DFT (PBEsol) gives Al substituting for Fe (8-fold site) in Fe5Ge3 (P63/mcm) (1 out of 20) a density of states within about 0.4 eV of the Fermi level of 0.912 states/eV per atom, a spin polarisation near the Fermi level of -52.51 %, a net spin moment of the cell of 30.31 μB and a largest spin moment on one atom of 2.021 μB.
PET-OMAD-S (machine-learned potential) predicts that W2SiGe3 (Amm2) has a volume of 14.8 Å³/atom.
BLYP predicts that Au substituting for Ta in Ba2LaTaO6 (R-3) (1 in 4) has a calculated widest gap near the Fermi level of 2.072 eV and a calculated gap between filled and empty levels of 2.072 eV.
PBEsol+DMFT predicts that BaSrFe2O6 (P4/mmm) has a largest lasting moment of a d shell in the paramagnet of 3.756 μB and a largest instantaneous moment of a d shell of 3.918 μB.
DFT (PBEsol) gives the (1 0 0) surface of KHBr2 (I4/mcm) (7.3-Å-thick slab) an ionization energy of 7.11 eV.
PBEsol+DMFT predicts that a 2D slab of Ni5AsTe2 (I4/mmm) (thickness of 2 layers) has a largest lasting moment of a d shell in the paramagnet of 0.095 μB, a largest instantaneous moment of a d shell of 0.996 μB and a mass enhancement of the quasiparticles of 1.389.
vdW-DF3-opt2 predicts that a neutral Cu-on-La antisite defect in LaCu2GeSi (I4mm) (25-atom simulation cell, with respect to the elemental phases) (remark: doubtful: it includes the strain energy of another functional's geometry) has a formation energy of 4.93 eV.
HSE03+SOC predicts that the (10-10) surface of Zr2Ni4GaSb (P-3m1) (7.1-Å-thick slab) has a density of states within about 0.2 eV of the Fermi level of 0.522 states/eV per atom.